Calculated properties

At the HSE06 level, ScIn2AlN4 (C2/m) shows a calculated electronic band gap of 2.6 eV.